Within HSE, Mn$_3$MgOTe$_3$ (C2, no. 5) (remark: doubtful: it includes the strain energy of another functional's geometry) is found to have an energy of formation of -0.81 eV/atom.
Within HSE, TiRu4Al3 (P4/mmm) (remark: doubtful: it includes the strain energy of another functional's geometry) is found to have an energy of formation of -0.91 eV/atom.
KBiS2 (P-3m1) was studied in PET-OMat-S+D3(BJ) (machine-learned potential), where its energy of formation equals -0.90 eV/atom.
Al$_3$CuPt$_2$Y$_3$ (P$\bar{6}$2m, no. 189) was studied in DFT-LDA (remark: doubtful: it includes the strain energy of another functional's geometry), where its energy of formation equals -0.92 eV/atom.
ordered Mg$_{0.875}$Cd$_{0.125}$O (Pmmm, no. 47) was studied in PBEsol+D3(BJ) (remark: doubtful: it includes the strain energy of another functional's geometry), where its energy of formation equals -2.79 eV/atom.
Within r2SCAN+rVV10, ZrBaN$_2$ (I$\bar{4}$2d, no. 122) (remark: doubtful: it includes the strain energy of another functional's geometry) is found to have an energy of formation of -1.55 eV/atom.
Within RPA@r2SCAN, WV$_2$ (C2/m, no. 12) (remark: doubtful: it includes the strain energy of another functional's geometry) is found to have an energy of formation of -0.01 eV/atom.
LiCN (Pmmn, no. 59) was studied in GGA-PBEsol, where its energy of formation equals -0.18 eV/atom. Experiment gives LiCN (Pnma) a formation enthalpy of -121 kJ/mol.
Within SevenNet-0 (machine-learned potential), FeGe2 (P42/mnm) is found to have an energy of formation of -0.01 eV/atom.
V$_4$NbHf (F$\bar{4}$3m, no. 216) was studied in MACE-MPA-0 (machine-learned potential), where its energy of formation equals -0.02 eV/atom.
Within r2SCAN+SOC, Ge$_2$Si$_3$C$_2$ (R3m, no. 160) is found to have an energy of formation of 0.39 eV/atom.
Within MS2, PbLi$_2$GeTe$_3$Se (Cm, no. 8) (remark: doubtful: it includes the strain energy of another functional's geometry) is found to have an energy of formation of -0.55 eV/atom.
tetragonal perovskite PbBaO$_3$ was studied in GGA-PBEsol, where its energy of formation equals -1.78 eV/atom.
Ti2VNi (P4/mmm) was studied in rVV10, where its energy of formation equals -0.21 eV/atom.
Within r²SCAN, ordered K$_{1.5}$Rb$_{0.5}$PdH$_2$ (Amm2, no. 38) is found to have an energy of formation of -0.31 eV/atom.
AuGa₅Te₈ (P4̄2m, tetragonal) was studied in PET-OMat-S (machine-learned potential), where its energy of formation equals -0.30 eV/atom.